Computed values

Q: What does GGA-PBE give for substitutional erbium on the aluminum site (site 1 of 3) in Al$_{6}$P$_{2}$NAs$_{3}$ (P31m, No. 157) (1-in-18 replacement)?
A: The net magnetic moment of the simulation cell (spin only) is 2.999 Bohr magnetons and the maximum local spin moment is 2.652 Bohr magnetons.

Q: What does GGA-PBEsol give for Al$_{4}$InP$_{3}$As$_{2}$ (Imm2, No. 44)?
A: The formation energy from the elements is -0.44 eV atom⁻¹.

Q: What does PW91 give for a neutral Y vacancy in rock-salt YBi (Fm-3m) (32-atom cell, Y-rich) (remark: doubtful: it includes the strain energy of another functional's geometry)?
A: The defect formation energy is 3.42 eV.

Task: estimate the PET-OMat-S (machine-learned potential) result for Al$_{2}$CuTi (Imm2, No. 44).
Answer: minimum optical phonon frequency ω$_{min}$ at the Γ point (imaginary modes negative) 143.9 cm-1

Task: estimate the PBE+D3(BJ) result for PbP$_{6}$ (P$\bar{1}$, No. 2).
Answer: density of states N(E) averaged over approximately E$_{F}$ ± 0.4 eV 0.346 states/eV per atom

Q: What does GGA-PBEsol give for an isolated sheet of Pt$_{4}$S$_{4}$Te$_{3}$Se (remark: doubtful)?
A: The ionization energy is 6.23 eV.

Task: estimate the r²SCAN result for substitutional selenium on the bromine site in Bi$_{2}$YO$_{4}$Br (P4/mmm, No. 123) (1-in-4 replacement) (remark: doubtful).
Answer: substitution energy 2.51 eV

Task: estimate the GGA-PBEsol result for a (110) film of LuSe (about 10 Å thick).
Answer: density of states N(E) averaged over approximately E$_{F}$ ± 0.2 eV 0.736 states/eV per atom

Task: estimate the GGA-PBEsol result for a (010)-oriented Ti$_{2}$CSi surface (Pmc2$_{1}$, No. 26) (slab thickness = 4.7 Å).
Answer: density of states N(E) averaged over approximately E$_{F}$ ± 0.2 eV 0.880 states/eV per atom

Q: What does GGA-PBEsol give for Al$_{2}$RuNi (P4/mmm, No. 123)?
A: The mean atomic volume is 12.5 Å3/atom.

Q: What does PW91 give for the (10-10) surface of SiAl2 (P-3m1) (7.4 Å film)?
A: The work function φ is 4.16 eV.

Q: What does HSE give for substitutional phosphorus on the silicon site in Ge$_{3}$Si (P$\bar{3}$m1, No. 164) (1-in-8 replacement)?
A: The calculated HOMO-LUMO energy gap ΔE$_{HL}$ is 0.000 eV.